DFT results

Crystal & Case & Functional & Shift in the cell's dipole toward the vacuum after the step and purge of any gaseous product, referenced to the pre-step surface [e Å] \\
\hline
α-cristobalite SiO2(101) with 4.9 single silanols per nm² & reaction O-SiH2I* + O → O-SiHI* + OH (hydrogen abstraction by a radical; following O-H* + SiH2I2 → O-SiH2I* + HI; the grafted Si is bonded to one O of the surface), 1.63 nm² cell & r²SCAN+rVV10 & 0.01 \\